Bi2AlTi4 in I4/mcm by PBEsol -> V/N 19.5 A^3/atom
Nb2Te in P4/nmm, scheme: MBD-FI, parts: layers by HSE06+MBD-FI (on r²SCAN+D4's structures) -> E_exf (HSE06+MBD-FI) 36.2 meV/Å^2
CuPt7Rh16 in Cm, (001)-oriented surface by r²SCAN -> surface energy 2.41 J/m²
B2 CoTi by r²SCAN -> mean formation energy of a set of vacancies 2.01 eV
chalcopyrite MgGeP2, (110)-oriented surface by the study of adsorption in HSE06+D4 (starting from r²SCAN+rVV10's structures) -> energy of adsorption of CO from the D4-corrected HSE06 hybrid functional -0.60 eV
SnSc3Te2 in Immm by r²SCAN+rVV10 -> density 5.57 g/cc, energy above the convex hull of competing phases 26 meV/atom, cohesive energy (E_coh) 4.68 eV/atom, total density of states (TDOS) at EF 0.39 per eV per atom
Cd12RhAs23 in P1, (001)-oriented surface by r²SCAN+rVV10 -> surface energy 0.65 J/m²
ScYN2 in R-3m by HSE06 -> calculated smallest direct gap 1.70 eV, bandgap calculated with spin–orbit coupling (SOC) 0.93 eV, density 5.21 g/cc, energy above the convex hull of competing phases 58 meV/atom
ZrAl7Cu8O16 in R-3m by B3LYP -> E_form -2.30 eV/atom
zircon-type ZrSiO4 by mBJ -> calculated Eg^dir − Eg (mBJ) 0.13 eV
SnZnCuAgTe4 in I-4 by HSE06 -> calculated E_gap 0.43 eV
GdAg3Te3 in R-3 by r²SCAN+rVV10 (remark: with most of the surface rearranged) -> elongation ratio of the Wulff shape 1.143, flatness of the Wulff polyhedron 1, surface area fraction of the dominant form on the equilibrium crystal shape 59 %, average surface energy γ_avg of the Wulff particle 0.45 J/m², ΔEf (5 nm particle) -0.537 eV/atom, sphericity of the equilibrium crystal shape 0.91